DFT results

1. InGaZnO4 with an amorphous structure, Ga atom (bonded to 4 O; 3.32 Å from the defect) at an O vacancy holding two H (charge +2; as one H on metal and a hydroxyl; the missing O was bonded to 3 In and 1 Zn; nearest metals In at 1.8 Å, Zn at 2.0 Å, In at 2.4 Å, In at 2.6 Å and Ga at 3.5 Å): LAK on r2SCAN geometries (remark: such values missed their lab check; a learned potential made the glass; includes a lasting rearrangement of the glass; the sign means little, as η is near 1) quadrupole interaction constant C_Q of the ⁷¹Ga nucleus -15.0 MHz
2. amorphous indium gallium zinc oxide with an atomic ratio of In:Ga:Zn = 1:3:6, Ga atom (bonded to 4 O; to 5 O without the defect; 3.23 Å from the defect) at interstitial H (charge +1; as a hydroxyl; nearest metals Zn at 2.4 Å, Zn at 2.5 Å, Zn at 2.6 Å, Zn at 2.8 Å and Zn at 2.9 Å): HSE06 on r2SCAN geometries (remark: such values missed their lab check; a learned potential made the glass; includes a lasting rearrangement of the glass) quadrupole interaction constant C_Q of the ⁷¹Ga nucleus 24.2 MHz
3. amorphous Ga2O3, Ga atom (with a share of the trapped electrons; neighbours O at 1.87, 1.90 and 1.93 Å; nearest metal Ga at 2.46 Å; 1.66 Å from the defect) at an O vacancy (charge 0; the missing O was bonded to 3 Ga; nearest metals Ga at 1.7 Å, Ga at 1.9 Å, Ga at 3.1 Å, Ga at 3.2 Å and Ga at 3.7 Å): LAK on r2SCAN geometries (remark: such values missed their lab check; a learned potential made the glass; includes a lasting rearrangement of the glass; the sign means little, as η is near 1) quadrupole interaction constant C_Q of the ⁷¹Ga nucleus 14.4 MHz, electric-field-gradient (EFG) asymmetry η 0.92
4. amorphous indium-gallium oxide (1:2 In:Ga), Ga atom (bonded to 4 O; 3.27 Å from the defect) at an O vacancy (charge 0; the missing O was bonded to 4 In; nearest metals In at 1.9 Å, In at 2.1 Å, In at 2.2 Å, Ga at 3.3 Å and In at 3.6 Å): r2SCAN meta-GGA (remark: such values missed their lab check; a learned potential made the glass) quadrupole interaction constant C_Q of the ⁷¹Ga nucleus 5.1 MHz, electric-field-gradient (EFG) asymmetry η 0.83